| Formula | Case | Method | Remark | Result |
|---|---|---|---|---|
| gas-phase ion-pair dissociation e⁻ + CrO2Cl2 → CrO2Cl⁺ + Cl⁻ + e⁻ | - | B2GP-PLYP-D3(BJ)//ωB97X-D3(BJ) | not checked against measurements | thermochemical threshold at 0 K 9.91 eV |
| Te-doped 3C-SiC (F-43m) with 3.12% of the Si sites substituted (1.5×10²¹ cm⁻³) | periodic array of neutral dopants, at the undoped r2SCAN lattice, site symmetry -43m, no spin-orbit coupling | LAK on r2SCAN geometries | not checked against measurements; another form is close in energy, and other methods may prefer it | penetration of the Fermi level into the conduction band 0.883 eV |